Computed values

compound & space group & system & method & remark & result & observed \\
\hline
GaB$_2$P$_3$ & Cm & $\mathrm{Sn_{P}}$ (site 2 of 6), 1 in 12 & PET-MAD-S 1.6 (machine-learned potential) & - & substitution energy 2.58 eV & - \\
strontium trisulfide (SrS$_3$) & P$\bar{4}$2$_1$m & (1 0 0)-oriented surface, 10.0 Å film & mBEEF & - & calculated smallest direct gap 1.793 eV & - \\
MoPt & P4/mmm & (1 0 1)-oriented surface, 9.0 Å film & HSE06 & - & work function 5.02 eV & - \\
CaCo2As2 & I4/mmm & (101) surface, 11.0 Å film & PBEsol & - & surface energy 1.22 J/m2 & - \\
PbSn$_2$Te$_3$ & Immm & (0 1 0)-oriented surface, 12.7 Å film & SCAN & - & ionization energy 4.24 eV & - \\
Zr$_4$NiCu & P4/mcc & - & r2SCAN & - & density of states within about 0.4 eV of the Fermi level 1.114 states/eV per atom & - \\
Ba$_2$YO$_3$F & P4/nmm & (1 0 0)-oriented surface, 6.5 Å film & PBEsol & - & surface energy 0.70 J/m2 & - \\
Cd$_3$HgZnS$_5$ & R3m & - & PET-MAD-S 1.6 (machine-learned potential) & - & elastic constant C44 14.33 GPa; Poisson's ratio (Hill average) 0.377; longitudinal speed of sound in a polycrystal 3.963 km/s; transverse speed of sound in a polycrystal 1.758 km/s; elastic Debye temperature 203.9 K & - \\
MnPt$_2$Al$_4$ & R$\bar{3}$m & (0001)-oriented surface, 13.5 Å film & r2SCAN & doubtful & surface energy 1.58 J/m2 & - \\
ScNb2Al & P4/mmm & - & PBEsol & - & density of states within about 0.4 eV of the Fermi level 0.864 states/eV per atom & - \\
MoPt$_3$ & Pmmm & $\mathrm{Ni_{Pt}}$ (next to 4 Mo and 8 Pt), 16.7% Ni & r2SCAN+rVV10+SOC & - & density of states within about 0.4 eV of the Fermi level 0.822 states/eV per atom & - \\
SrAg$_2$GaS$_4$ & I$\bar{4}$2m & (1 0 0)-oriented surface, 10.1 Å film & PBEsol & doubtful: the cells may differ in a second way, such as a distortion that only some of them made, so their differences needn't come from the stated change & density of states within about 0.2 eV of the Fermi level 0.420 states/eV per atom & - \\
MgV2O6 & C2/m & - & HSE06 & doubtful: this method may have relaxed the cell to another structure than the given one & calculated widest gap near the Fermi level 4.105 eV; calculated gap between filled and empty levels 4.105 eV & - \\
CuIn$_3$ & P2$_1$/m & - & HSEsol & - & calculated band gap 0.00 eV & - \\
PdAu$_2$Sn$_2$Sb$_2$ & C2/m & (1 1 0)-oriented surface, 11.9 Å film & r2SCAN & - & density of states within about 0.2 eV of the Fermi level 0.351 states/eV per atom & - \\
Pd$_9$Ni$_2$Te & P4/mmm & neutral $\mathrm{Te_{Pd}}$ (site 4 of 4), 24-atom cell, from the pure elements & mBEEF & doubtful: it includes the strain energy of another functional's geometry & defect formation energy -1.16 eV & - \\
Cu2InSn & Pmmn & (100) surface, 6.1 Å film & SevenNet-l3i5 (machine-learned potential) & - & surface energy 0.72 J/m2 & - \\
chalcopyrite CuGaSe2 & I-42d & - & r2SCAN & - & lattice constant a 5.613 Å; lattice constant c 11.09 Å & a = 5.614, c = 11.03 Å (chalcopyrite, 298 K) \\
RuCo$_2$Al & Fm$\bar{3}$m & (1 1 0)-oriented surface, 8.2 Å film & HSE06 & - & calculated band gap 0.00 eV & - \\
Pd$_2$Ag$_5$ & C2/m & $\mathrm{Cu_{Ag}}$ (site 1 of 3), 1 in 20 & PET-OMat-S (machine-learned potential) & - & substitution energy 0.23 eV & - \\
SnGe$_3$Te$_4$ & Cmc2$_1$ & - & MACE-MPA-0 (machine-learned potential) & doubtful: it includes the strain energy of another functional's geometry & energy of mixing from SnTe and GeTe in the Pnma structure 24.83 meV/atom & - \\
Y$_2$IrSi & Amm2 & (0 1 0)-oriented surface, 4.1 Å film & HSE06 & - & density of states within about 0.2 eV of the Fermi level 0.808 states/eV per atom & - \\
LaAlTa$_2$O$_8$ & Cm & neutral $\mathrm{V_{Ta}}$ (site 2 of 2), 48-atom cell, from the pure elements & SCAN+rVV10 & doubtful: it includes the strain energy of another functional's geometry & defect formation energy 14.59 eV & - \\
Mg2CdSe3 & Cc & (010) surface, 19.0 Å film & HSE06 & - & electron affinity 3.74 eV & - \\